Calculated properties

Compound  Case  Functional  Atomic-sphere magnetic moment of the N at t = 4.33 fs [μB]  Atomic-sphere magnetic moment of the N at t = 9.3 fs [μB]  Atomic-sphere magnetic moment of the N at t = 14.44 fs [μB]  Atomic-sphere magnetic moment of the N at t = 22.12 fs [μB]  Atomic-sphere magnetic moment of the N at t = 33.04 fs [μB]  Atomic-sphere magnetic moment of the N at t = 48.13 fs [μB]
rearranged form of bare β-Si3N4(0001)  recoil ejection of N from the surface, kick along the outward normal to the N atom, which has 3 N-Si bonds to the surface and lies 0.46 Å below the highest atom, 1.50 nm² cell at 0 K, one trajectory after a recoil of 11.79 eV  r2SCAN molecular dynamics  0.00  0.00  0.42  1.40  1.64  1.80